{"compound": "step in which adsorbed C2H4 and adsorbed O react to give adsorbed CH2CH and adsorbed OH on Mo(321)", "method": "harmonic transition-state theory on rev-vdW-DF2", "remark": "this method missed its lab check on barriers", "200 °C forward rate constant per site at unit coverages, log10(k/s⁻¹)": 0.6, "300 °C forward rate constant per site at unit coverages, log10(k/s⁻¹)": 2.8, "400 °C forward rate constant per site at unit coverages, log10(k/s⁻¹)": 4.3, "log10 of the reverse rate coefficient in s⁻¹ per surface site at 300 °C, for unit coverages of the reacting species": 4.8}
{"compound": "the reaction CH2OH* → CH2* + OH* on Ni/Si-terminated NiSi(111)", "method": "harmonic transition-state theory on optB88-vdW//rev-vdW-DF2", "remark": "the same calculation in rev-vdW-DF2 missed its lab check on barriers", "log10 of the forward rate constant in s⁻¹ at 200 °C": 7.3, "log10 of the forward rate constant in s⁻¹ at 300 °C": 8.3, "log10 of the forward rate constant in s⁻¹ at 400 °C": 9.0, "log10 of the reverse rate coefficient in s⁻¹ per surface site at 300 °C, for unit coverages of the reacting species": -7.1}
{"compound": "elementary step CF3CHO* + * → CF3CO* + H* on Rh(211)", "method": "harmonic transition-state theory on RPBE//rev-vdW-DF2", "log10 of the forward rate constant in s⁻¹ at 200 °C": 11.0, "log10 of the forward rate constant in s⁻¹ at 300 °C": 11.4, "log10 of the forward rate constant in s⁻¹ at 400 °C": 11.7, "log10 of the reverse rate coefficient in s⁻¹ per surface site at 300 °C, for unit coverages of the reacting species": 9.2, "log₁₀ of the surface reaction probability per collision from the gas phase at 300 °C": -0.6}
{"compound": "the reaction SiCl2I* → SiCl2* + I* on Si-terminated tetragonal MoSi2(112)", "method": "harmonic transition-state theory on RPBE//rev-vdW-DF2", "log10 of the forward rate constant in s⁻¹ at 200 °C": 7.3, "log10 of the forward rate constant in s⁻¹ at 300 °C": 8.2, "log10 of the forward rate constant in s⁻¹ at 400 °C": 8.8, "log10 of the reverse rate coefficient in s⁻¹ per surface site at 300 °C, for unit coverages of the reacting species": 5.9}
{"compound": "the reaction chain-C6* → CCCCC* + C* on Si-terminated Mo3Si(110)", "system": "chain-C6: a chain of bare carbon atoms", "method": "harmonic transition-state theory on RPBE//rev-vdW-DF2", "log10 of the forward rate constant in s⁻¹ at 200 °C": 2.5, "log10 of the forward rate constant in s⁻¹ at 300 °C": 4.4, "log10 of the forward rate constant in s⁻¹ at 400 °C": 5.8, "log10 of the reverse rate coefficient in s⁻¹ per surface site at 300 °C, for unit coverages of the reacting species": 8.0}
{"compound": "elementary step CH3C(C)C(C)CH2* + * → CH2C(C)C(C)CH2* + H* on Ru(10-15)", "method": "harmonic transition-state theory on r2SCAN+rVV10//rev-vdW-DF2", "remark": "the same calculation in rev-vdW-DF2 missed its lab check on barriers", "log10 of the forward rate constant in s⁻¹ at 200 °C": 5.8, "log10 of the forward rate constant in s⁻¹ at 300 °C": 7.0, "log10 of the forward rate constant in s⁻¹ at 400 °C": 7.8, "log10 of the reverse rate coefficient in s⁻¹ per surface site at 300 °C, for unit coverages of the reacting species": 3.9}
{"compound": "reaction Ti(CH3)Cl3* + Si* → Ti(CH3)Cl2* + SiCl* on Si-terminated C49-TiSi2(021) (axes a < c < b)", "method": "harmonic transition-state theory on rev-vdW-DF2", "remark": "this method missed its lab check on barriers", "200 °C forward rate constant per site at unit coverages, log10(k/s⁻¹)": 7.5, "300 °C forward rate constant per site at unit coverages, log10(k/s⁻¹)": 8.2, "400 °C forward rate constant per site at unit coverages, log10(k/s⁻¹)": 8.8}
{"compound": "*TaBr5 → *TaBr4 + *Br on TaSi2(10-12) (Si-terminated)", "method": "harmonic transition-state theory on r2SCAN+rVV10//rev-vdW-DF2", "remark": "the same calculation in rev-vdW-DF2 missed its lab check on barriers", "log10 of the forward rate constant in s⁻¹ at 200 °C": 10.2, "log10 of the forward rate constant in s⁻¹ at 300 °C": 10.6, "log10 of the forward rate constant in s⁻¹ at 400 °C": 10.9, "log10 of the reverse rate coefficient in s⁻¹ per surface site at 300 °C, for unit coverages of the reacting species": 1.6, "log₁₀ of the surface reaction probability per collision from the gas phase at 300 °C": 0.0}
{"compound": "elementary step Ti(CH3)2* + H* → Ti(CH3)* + CH4* on N/Ti-terminated TiN(100)", "method": "harmonic transition-state theory on RPBE//rev-vdW-DF2", "remark": "a lower minimum lies just before the saddle; only an estimate, as no saddle converged", "200 °C forward rate constant per site at unit coverages, log10(k/s⁻¹)": 12.0, "300 °C forward rate constant per site at unit coverages, log10(k/s⁻¹)": 12.7, "400 °C forward rate constant per site at unit coverages, log10(k/s⁻¹)": 13.1}
{"compound": "*AlH(CH3)2 → *Al(CH3)2 + *H on Al3Ta(110) (Al-terminated)", "method": "harmonic transition-state theory on RPBE//rev-vdW-DF2", "log10 of the forward rate constant in s⁻¹ at 200 °C": 7.6, "log10 of the forward rate constant in s⁻¹ at 300 °C": 8.8, "log10 of the forward rate constant in s⁻¹ at 400 °C": 9.6, "log₁₀ of the surface reaction probability per collision from the gas phase at 300 °C": -1.3}
{"compound": "dissociation of adsorbed SiClN(CH3)2 into adsorbed SiN(CH3)2 and Cl on the Si/Ti-terminated Ti5Si3(0001) surface", "method": "harmonic transition-state theory on optB88-vdW//rev-vdW-DF2", "remark": "the same calculation in rev-vdW-DF2 missed its lab check on barriers; the program warned about an electronic state", "log10 of the forward rate constant in s⁻¹ at 200 °C": 0.9, "log10 of the forward rate constant in s⁻¹ at 300 °C": 3.1, "log10 of the forward rate constant in s⁻¹ at 400 °C": 4.6, "log10 of the reverse rate coefficient in s⁻¹ per surface site at 300 °C, for unit coverages of the reacting species": -5.1}
{"compound": "reaction Ir(cod)(Cp)* → Ir(cyclo[CCH2CH2CHCHCH2CH2CH])(Cp)* + H* on Ir(211)", "system": "cod: 1,5-cyclooctadiene", "method": "harmonic transition-state theory on optB88-vdW//rev-vdW-DF2", "remark": "the same calculation in rev-vdW-DF2 missed its lab check on barriers", "log10 of the forward rate constant in s⁻¹ at 200 °C": 9.2, "log10 of the forward rate constant in s⁻¹ at 300 °C": 9.8, "log10 of the forward rate constant in s⁻¹ at 400 °C": 10.2, "log10 of the reverse rate coefficient in s⁻¹ per surface site at 300 °C, for unit coverages of the reacting species": -16.4, "log₁₀ of the surface reaction probability per collision from the gas phase at 300 °C": 0.0}